DFT results

Within r2SCAN+SOC, Hg1 Sc4 Zr1 (#123) is found to have a density of states within about 0.2 eV of the Fermi level of 1.374 states/eV per atom.
Within MS-B86bl, cubic BaPbO3 (Pm-3m) is found to have a density of states within about 0.2 eV of the Fermi level of 0.246 states/eV per atom.
Within r2SCAN, NbIrCoCu (F-43m) is found to have a density of states within about 0.2 eV of the Fermi level of 0.343 states/eV per atom, a mean Fermi velocity of 3.104 10⁵ m/s, a shear modulus (Hill average) of 51.17 GPa, a Young's modulus (Hill average) of 143.6 GPa, an elastic constant C11 of 261.4 GPa and an elastic constant C12 of 239.2 GPa.
Within PBEsol, MnCo2Pb (Fm-3m) (+0.75% uniaxial strain along [001]) is found to have a density of states within about 0.2 eV of the Fermi level of 0.404 states/eV per atom, a mean Fermi velocity of 4.929 10⁵ m/s, a largest spin moment on one atom of 3.189 μB, an energy relative to the unstrained cell of 0.256 meV/atom and a uniaxial stress, positive in tension of 0.790 GPa.